First-principles data

According to HSE06 on r2SCAN geometries, an O atom (bonded to 1 Ga and 2 Zn; 3.72 Å from the defect) at interstitial H (charge -1; as a hydroxyl; nearest metals Zn at 2.4 Å, Ga at 2.5 Å, Ga at 2.7 Å, Zn at 2.9 Å and Zn at 2.9 Å) in amorphous InGaZnO$_{4}$ (remark: such values missed their lab check; a learned potential made the glass; it may ionize in a larger cell; metals trap two of the electrons, and in HSE06 such forms are almost never as stable as charge +1) has a quadrupole coupling C_Q of ¹⁷O of 5.11 MHz.